Computed values

tetragonal ordered Mg0.5Cd0.5Ag [P4/mmm]
functional: GGA-PBEsol
formation energy: -0.17 eV atom⁻¹

trigonal CaBeSbH [P3m1]
functional: SevenNet-0 (machine-learned potential)
formation energy: -0.57 eV atom⁻¹